Formula & Theory & Electron barrier from the lower sheet into the upper [eV] \\
\hline
vertical WSSe/WTeSe heterostructure of monolayers & r2SCAN+rVV10 with HSE06 band edges & 0.567 \\
vertical MgAl$_2$S$_4$/PtO$_2$ heterostructure of monolayers & r2SCAN+rVV10 with HSE06 band edges & 1.88 \\
vertical TiNBr/HfSeS heterostructure of monolayers & r2SCAN+rVV10 with HSE06 band edges & -0.620 \\
vertical WTeS/Mo$_{0.25}$W$_{0.75}$Te$_2$ heterostructure of monolayers & r2SCAN+rVV10 with HSE06 band edges & -0.692 \\